DFT results

| crystal | system | theory | remark | core-level Hf 4f7/2 binding-energy shift (relative to the substrate's own line) [eV] |
|---|---|---|---|---|
| amorphous HfO₂ surface at a coverage of 6.7 F atoms per nm² | surface Hf atom (bonded to 3 O and 3 F, and to F of the adsorbate; 2.7 Å below the adsorbate-free surface's top heavy atom) beside intact adsorbed XeF2, at a coverage of 0.84/nm² | PBEsol ΔSCF on r²SCAN+rVV10 geometries | its lab check passed, but had no case like this; one small patch, and a learned potential made the glass; the surface is metastable, as it has a lower form; at best metastable, as a reacted form is lower; less sure for a transition metal in a compound | 0.79 |